Simulation summary

According to HSE06@PBE, the (11-20) surface of CuPt-ordered Ga2PAs in R3m (3.9 Å film) has a valence band maximum below the vacuum level of 5.79 eV.